HSEsol run on Au4 Nb1 [I4/m] finished: computed band gap = 0.00 eV
PBEsol run on P3 Sn1 [Pmm2] finished: computed band gap = 0.00 eV
PET-OMAD-S (machine-learned potential) run on Mo5 Nb3 [C2] finished: lowest optical phonon at the zone centre (negative if imaginary) = 166.6 cm⁻¹
HSE06+D3 run on As1 Br1 Cl2 [P1], under an applied pressure of 4 GPa finished: computed band gap = 2.66 eV